First-principles data

- a-InGaZnO4 obtained at a quenching rate of 3 K ps⁻¹, In atom (neighbours O at 2.16, 2.19, 2.20, 2.21 and 2.24 Å; H at 1.89 Å; nearest metal Ga at 3.09 Å; 1.89 Å from the defect) at interstitial H (charge -1; as H on metal; nearest metals In at 1.9 Å, In at 2.0 Å, Ga at 2.7 Å, Ga at 2.8 Å and Zn at 3.0 Å): r2SCAN (remark: not checked against measurements; a learned potential made the glass; usually not the lowest form at this charge; without the cell's charged background, about 0.2 eV higher per unit of positive charge; with the core hole its sign may differ) In 1s binding energy shift without final-state effects, relative to the In average in the defect-free film -0.05 eV, initial-state ΔBE(In 1s) vs. the same atom without the defect -0.08 eV